{"formula": "bare monoclinic HfO2(001)", "case": "surface Hf atom (bonded to 4 O, and to 2 O of the adsorbate; 0.8 Å below the adsorbate-free surface's top heavy atom) beside intact adsorbed Mo(CO)6, coverage 0.95 per nm²", "xc": "PBEsol ΔSCF on r2SCAN+rVV10 geometries", "remark": "its lab check passed, but had no case like this; the surface is metastable, as it has a lower form; its calibration, in a metal, may not carry over; a bond of the surface opens; less sure, as electrons probably drifted into a level that the hole pulls down; less sure for a transition metal in a compound", "Hf 4f7/2 core ionization energy (relative to the vacuum level of the surface with no adsorbate, calibrated using one experimental peak) [eV]": 21.92}